DFT results

* Ag2CdSiTe2Se2 (C2, #5): GW (G0W0 from r²SCAN) calculated Eg^dir 1.43 eV, VBM quasiparticle weight Z 0.76, quasiparticle weight at the conduction band minimum 0.79, calculated band-gap energy (incl. SOC) 1.31 eV, calculated direct band gap with SOC 1.31 eV
* Zr2Pd2Ga3 (C2/m): r2SCAN reflectivity at 450 nm 52 %, reflectivity at 550 nm 57 %, reflectivity at 633 nm 58 %, reflectivity at 650 nm 58 %